DFT results

Crystal & Space group & Case & Functional & Remark & Result \\
\hline
the gas-phase reaction Zn(NEtMe)2 + H2O → Zn(NEtMe)(OH) + HNEtMe & - & - & CCSD(T)//PBE0-D3(BJ) & not checked against measurements & heat of reaction at 298 K (ΔH, negative if exothermic) -12.6 kJ mol⁻¹ \\
clean monoclinic HfO$_2$(-111) surface & - & one impact of a neutral 5 eV F atom, incident along the normal, on a line that passes 0.80 Å from O 1.2 Å below the top and 1.59 Å from Hf 1.2 Å below the top, slab at 0 K, at the moment of the greatest force on the projectile & r2SCAN+rVV10 on r2SCAN geometries & not checked against measurements; one trajectory, not a mean & potential energy change ΔE$_{pot}$ from the resting slab and far-off projectile 1.85 eV \\
amorphous SiO2 with 4.1 OH per nm² & - & surface O atom (bonded to Si, and to W of the adsorbate; 0.4 Å below the adsorbate-free surface's top heavy atom; one of 2 alike) beside the adsorbed product of the step O-H* + O-WF5* → (O)2WF4* + HF (earlier: WF6 binds at O-H and loses F as HF), coverage 0.69 per nm² & r2SCAN on r2SCAN+rVV10 geometries & one small patch, and a learned potential made the glass; the surface is metastable, as it has a lower form; the product may have lower forms & Bader atomic charge q(O) in the electronic ground state -1.28 e; q$_{Bader}$(O) with the core hole (hole charge included) -0.78 e \\
TiN(111), with a full layer of O in the places of the next N, and H on one O in three versus amorphous HfO2 with 6.7 OH per nm² & - & initial uptake of tetrakis(dimethylamido)hafnium after the inhibitor butanethiol (100 Pa; a layer with a one-molecule gap in each cell wherever it stays), precursor at 10 Pa & transition-state theory on rev-vdW-DF2//r2SCAN+rVV10 (no better than guessing on published processes) & this method missed its lab check on sticking probabilities; first steps on ideal surfaces, not a film's selectivity; one patch of a glass that a learned potential made; the limits are for a further step that takes 1 s or no time; this approach missed its lab check on selectivity; uptake on HfO2 is rough; uptake on oxidised TiN is rough & lower limit of log10 of the uptake rate on oxidised TiN over that on HfO$_2$ at 150 °C 0.0; lower limit of log10 of the uptake rate on oxidised TiN over that on HfO$_2$ at 250 °C 0.0; upper estimate of the log10 relative uptake rate, surface-oxidized TiN versus HfO$_2$, at 150 °C 1.0; upper estimate of the log10 relative uptake rate, surface-oxidized TiN versus HfO$_2$, at 250 °C 2.7 \\
reaction Rh(EtCp)(chd)(g) + 26 HCOOH(g) → Rh(s) + 39 CO(g) + 43/2 H2(g) + 13 H2O(g) & - & chd: 1,3-cyclohexadiene & optB88-vdW//rev-vdW-DF2 & this method missed its lab check, putting depositions too far uphill & reaction energy (electronic) 39.37 eV; reaction free energy at 200 °C with each gas at 1 bar 1.20 eV; reaction free energy at 300 °C with each gas at 1 bar -5.38 eV; reaction free energy at 400 °C with each gas at 1 bar -11.97 eV \\
CH$_3$NCH$_2$(ads) → CH$_3$NCH(ads) + H(ads) on Si-terminated IrSi(011) (axes b < a < c) & - & - & harmonic transition-state theory on r2SCAN+rVV10//rev-vdW-DF2 & the same calculation in rev-vdW-DF2 missed its lab check on barriers & base-10 logarithm of the forward reaction rate constant in s⁻¹ at 200 °C 9.9; base-10 logarithm of the forward reaction rate constant in s⁻¹ at 300 °C 10.4; base-10 logarithm of the forward reaction rate constant in s⁻¹ at 400 °C 10.8; log10 k$_b$ (s⁻¹ per site, unit coverages) at 300 °C 6.1; log10 of the reaction probability per incident gas molecule at 300 °C 0.0 \\
a 2-atom Cu cluster on fluorinated α-Al2O3(0001), with 15.3 bridging F per nm² & - & unreacted with the surface & r2SCAN+rVV10 & this method missed its lab check & energy of the heaped or upright form less the flat-lying form -0.16 eV \\
bare (110) face of molybdenum & - & reaction Ru(tmm)(CO)3 → Ru(tmm)(CO)2* + CO* (Ru(tmm)(CO)3 = tricarbonyl(trimethylenemethane)ruthenium) at a full inhibitor layer of (dimethylamino)trimethylsilane (bound by SiMe3(NMe2) → SiC5H14N* + ½ H2; 2.0 per nm²), less one molecule per cell,, lateral cell area 1.54 nm², under 10 Pa of gas & transition-state theory on rev-vdW-DF2//r2SCAN+rVV10 & not checked against measurements; from a constrained structure, not a true saddle; with estimated vibrations & Arrhenius parameter E$_a$ for the rate constant from the adsorbed state at 250 °C 0.51 eV; log10[k(250 °C)/s⁻¹] for the adsorbed precursor state reacting 8.2; log10 of the backward rate constant (s⁻¹) at 250 °C 12.3; log10 of the forward turnover frequency in s⁻¹ at 250 °C, neglecting the reverse reaction 4.2 \\
rearranged form of amorphous Si3N4 with NH2 and NH, after replacing 3.4 NH2 per nm² by F & - & reaction NH2(surface) + 1/2 F2(g) → F(surface) + 1/2 N2(g) + H2(g), 1.16 nm² cell & r2SCAN+rVV10 & not checked against measurements; its edge-sharing tetrahedra may be unusually reactive; one patch of a glass that a learned potential made & coverage-averaged reaction energy, 0 → this coverage -2.71 eV \\
amorphous InGaZnO4 (cooled at 3 K/ps) & - & In atom (bonded to 6 O; 3.63 Å from the defect) at interstitial H (charge -1; as a hydroxyl; nearest metals Zn at 2.3 Å, Ga at 2.3 Å, In at 2.5 Å, Ga at 2.8 Å and In at 2.8 Å) & HSE06 on r2SCAN geometries & such values missed their lab check, which had only other elements; a learned potential made the glass; it may ionize in a larger cell; metals trap two of the electrons, and in HSE06 such forms are almost never as stable as charge +1 & C_Q(¹¹⁵In) -247 MHz \\
otherwise H-covered GaN(0001) & - & reaction NH3(g) + CH3* → NH2* + CH4(g) (exchange with a surface group; the molecule's H atom bonds to the surface group's C atom, and the rest of the molecule stays on the surface) at a surface B atom next to Ga, H on three top atoms in four, a neighbouring Ga bears H, 1.05 nm² cell & ωB97M-V//r2SCAN+rVV10 & not checked against measurements & reactant adsorption energy (negative if bound) -1.95 eV; reaction energy after desorption of the gaseous product, relative to the separated reactants -0.96 eV; product-complex energy relative to the separated reactants (products adsorbed, not yet desorbed) -1.19 eV; desorption energy of the volatile product 0.23 eV \\
an adlayer of atomic Sc on Al/Sc-terminated Al3Sc(111) & - & 1.16 nm² cell & r2SCAN+rVV10//rev-vdW-DF2 & not checked against measurements; may include the slab's own magnetism & mean formation energy per adsorbate at 8.6 per nm², against Sc(s) 0.00 eV; mean formation energy per adsorbate at 10.3 per nm², against Sc(s) -0.01 eV \\
Au & Fm-3m, #225 & substrate-free layer, 3.1 nm thick, parallel to the (100) plane, d = 15 ML, current parallel to [011], T = 300 K & PBEsol on rescaled r2SCAN geometries & not checked against measurements & ballistic electrical conductance per unit transverse length 34.6 G₀/nm; ballistic electrical conductance divided by cross-section area 0.877 ×10¹⁵ S/m²; area-normalized ballistic conductance relative to bulk 0.955; electrical conductivity normalized to the bulk value for the same constant relaxation time 0.912 \\
perovskite-structured CaZrO$_3$ & - & (110) layer biaxially strained by 0%, P-1 space group, pseudocubic a axis no longer than b & DFT (LDA) & not checked against measurements & cell parameter a 3.948 Å; lattice parameter b 3.961 Å; unit cell parameter c 3.954 Å; cell volume per formula unit 61.81 Å³; mean interoctahedral B–X–B bond angle 144.1 °; largest cell-angle deviation Δθ$_{max}$ from 90° 1.0 ° \\
Sc-substituted m-phase Hf$_{0.5}$Zr$_{0.5}$O$_2$ (P21/c) with a Sc cation fraction of 6.25% and a compensating O-vacancy fraction of 1.56% & - & on a (001) polar-phase template at +3% epitaxial strain, in its own energetically favored orientation, one Hf$_{15}$Zr$_{15}$Sc$_2$O$_{63}$ quasirandom configuration & DFT-r2SCAN & not checked against measurements & film energy relative to the polar orthorhombic phase (Pca2_1) film -117.0 meV per formula unit \\
CoSi & P2$_1$3, #198 & one C atom captured by the Co monovacancy, 2 Co and 4 Si around the carbon atom & DFT-r2SCAN & rough, from a coarse k-mesh & trace of the relaxation volume tensor 1.2 Å³ \\
cobalt impurity at the (11-21)[1-100] symmetric tilt boundary in hexagonal close-packed ruthenium & - & A = 0.84 nm² per solute & RPBE & only its sign in r2SCAN was checked against measurements & Rice-Wang ΔW$_{sep}$ per solute, most favorable free-surface site on either side of the fracture (< 0 embrittling) -0.33 eV \\
bilayer-stepped 4H-SiC(0001), otherwise H-saturated & - & reaction SiH2Cl* + H* → SiH2* + HCl(g) (elimination from an adsorbed fragment; the group's Cl leaves with the other site's H, and its Si atom bonds to that site) at an atom of a step's edge and a top atom bonded to it (C-SiH2Cl and Si-H), 2.62 nm² simulation cell & r2SCAN+rVV10 & the initial surface has a lower form & zero-point energy correction to the reaction energy to the separated products -0.11 eV \\
a free-standing (110) film of 4 cation layers cut from rutile (P42/mnm) GeO2 & - & 2×1 cell, with 1 NH3 taken up on each face per 36 Å² cell & one-shot HSE06 on r2SCAN+rVV10 orbitals and geometries & not checked against measurements; sensitive to the arrangement of H & change in ionization potential relative to the bare film (from the bulk VBM, averaged over both surfaces) -2.66 eV \\
AlN in the flat-layer P6_3/mmc-type hexagonal structure (planarity imposed), 25% of cation sites occupied by Sc & - & epitaxial constraint: wurtzite-phase (0001), biaxial strain 0%, single quasirandom configuration, Al$_{36}$Sc$_{12}$N$_{48}$ & r2SCAN+rVV10 & - & V per cation 20.04 Å³; axial ratio 1.386; average in-plane stress (positive = tensile, negative = compressive) -28.1 GPa \\
gaseous MoI2 & - & name: molybdenum diiodide & ωB97M-V//ωB97X-D3(BJ) & - & Mo(4d) character of the hole left by vertical ionisation 53 %; I(5p) character of the hole left by vertical ionisation 46 %; root-mean-square orbital radius r$_{rms}$ of the electron removed by vertical ionization 2.1 Å \\
step in which adsorbed CH$_3$CH and adsorbed O react to give adsorbed CH$_3$C and adsorbed OH on Cu(111) & - & - & rev-vdW-DF2 & this method missed its lab check & activation barrier with respect to the separately adsorbed reactants 0.91 eV \\
gas-phase reaction Sn(EtCp)2 → Sn(EtCp) + EtCp & - & - & r2SCAN-D4//PBE0-D3(BJ) & not checked against measurements & enthalpy of bond dissociation at 298 K 245.4 kJ mol⁻¹ \\
substitutional S on the Al site at the Σ5(310)[001] symmetric tilt grain boundary of CsCl-type NiAl & - & areal solute density 3.86 atoms/nm² & DFT-r2SCAN & the solute changed the boundary's structure & shortest S–Ni interatomic distance 2.28 Å; shortest S–Al interatomic distance 2.47 Å; Bader charge on the sulfur solute -1.07 e; expansion normal to the boundary relative to the clean boundary -0.06 Å \\
diamond cubic Si & Fd-3m, #227 & substitutional platinum, q = +1, S = 1/2, n$_{def}$ = 1 × 10²⁰ cm⁻³, no scattering by free electrons or holes & PBEsol (partly with r2SCAN force constants) + T-matrix and Boltzmann transport & the same calculation in r2SCAN missed its lab check on dopants that give free carriers; leaves out scattering by the defect's spin or reorientation; rough, as its electronic state depends on the k-points & mean defect scattering rate of 1 THz phonons 5.7 ns⁻¹; mean defect scattering rate of 1.5 THz phonons 200 ns⁻¹; mean defect scattering rate of 2 THz phonons 460 ns⁻¹; mean defect scattering rate of 3 THz phonons 170 ns⁻¹; mean defect scattering rate of 4 THz phonons 120 ns⁻¹; mean defect scattering rate of 6 THz phonons 110 ns⁻¹ \\
gaseous GeCl(NH3) & - & name: amminechlorogermanium & ωB97M-V//ωB97X-D3(BJ) & not checked against measurements & adiabatic electron affinity EA_ad (anion fragments into a weakly bound complex) 0.73 eV \\
Si–N bond cleavage in Si(OH)$_3$-NH$_2$ (a silicon nitride cluster model) by OH⁻ with N(CH$_3$)$_4$⁺ in aqueous solution & - & 3 extra explicit H2O, [preassociated etchant] = 1 M, associative mechanism & r2SCAN-D4/SMD//B3LYP-D4 & this method missed its lab check; the change with temperature is unreliable; ωB97M-V's Si-N barriers are far below those from measured etch rates & lg(k/s⁻¹) per bond from Eyring theory at 80 °C and c(preassociated etchant) = 1 mol/L 5.0 \\
GaAs(110) clean surface & - & reaction Hf(NMe2)4 → Hf(NMe2)3* + NMe2* (dissociative adsorption), 1.35 nm² simulation cell & HSE06-D3(BJ)//r2SCAN+rVV10 & r2SCAN+rVV10 missed its lab check on barriers; the saddle may be that of another motion & surface reaction barrier from the adsorbed reactant, E$_{act}$ 0.86 eV; E$_{TS}$ relative to separated reactants -1.41 eV; reverse activation barrier E$_a$(rev) 0.12 eV; ΔE‡_overall, largest rise from any state to a subsequent one 0.86 eV \\
thermal ALD process for CoAl with Co$_2$(CO)$_8$ as the first precursor and Al(C$_2$H$_5$)$_3$ as the second reactant on Al- and Co-co-terminated CoAl(110) & - & doses: 10 Pa for 2 s then 100 Pa for 10 s, with 5 s purges & a mean-field microkinetic model on optB88-vdW//rev-vdW-DF2 (worse than guessing on published processes) & this model missed its lab check; growth from the precursor alone may be false; the model has no sink for the precursor's carbon, so any that stays limits growth; unlimited, CVD-like growth from an endless supply of gas, off the film's composition, with solid C favoured & net Al loading per cycle at T = 400 °C 8000 atoms/nm²; net Co loading per cycle at T = 400 °C 160000 atoms/nm² \\
a-SiCN:H with 39 at.% H (modeled as Si$_{36}$N$_{22}$C$_{28}$H$_{54}$) & - & reaction Si-N + H2 → Si-H + H-N of one molecule with one Si-N bond, at one 1.77 Å bond picked for a low product, with the attacked Si bonded to 1 H, 1 N and 2 C, and the leaving N to 1 H and 2 Si at angles of 114° and 121° to the bond & r2SCAN on r2SCAN+rVV10 geometries & the same calculation in r2SCAN+rVV10 missed its lab check on reaction energies; the glass is a bond-switching model & energy change on reaction, starting from the free gas and the gas-free glass (negative when favoured) -0.72 eV \\
Ta(110) (clean surface) & - & ordered monolayer of the thiol C2H6S (R-SH → RS* + ½ H2, R = ethyl) & BEEF-vdW on rev-vdW-DF2 geometries & this kind of calculation missed its lab check & packing density with the lowest energy per molecule among 3.72, 4.35 and 5.21 3.72 molecules/nm² \\
an isolated pair of neutral Co and Zn atoms & - & lowest electronic state found, head-on collision, by centre-of-mass energy & scalar-relativistic MP2 & not checked against measurements & distance of closest approach r$_0$ at E = 1 eV 1.890 Å; distance of closest approach r$_0$ at E = 3 eV 1.721 Å; distance of closest approach r$_0$ at E = 10 eV 1.482 Å; distance of closest approach r$_0$ at E = 100 eV 0.975 Å; distance of closest approach r$_0$ at E = 300 eV 0.754 Å \\